compound, symmetry, theory, computed direct band gap [eV], computed electronic band gap Eg with SOC included [eV]
ScGaN2, P3m1, HSE06 hybrid DFT, 3.71, 3.70